Calculated properties

Formula; Symmetry; System; Theory; Migration barrier for Mg by vacancies along the easiest path, by HSE06 [eV]
Mg2TeO5; C2/c; ion: Mg, by: vacancy, directions: 1; HSE06 (on a learned potential's structures, which DFT didn't relax again where its forces were small, with any size correction from that potential's own relaxations, and in HSE06's lattice); 0.53